Simulation summary

Formula, Symmetry, Method, avg. Bader charge (Ti) [e], avg. Bader charge (Zn) [e], avg. Bader charge (Al) [e]
Ti4ZnAl5, P4/m, r2SCAN meta-GGA, 0.86, -0.78, -0.53